Calculated properties

| formula | symmetry | system | theory | formation energy [eV/atom] |
|---|---|---|---|---|
| CoPt2Te4 | C2/m | no spin | r²SCAN+rVV10 | -0.2 |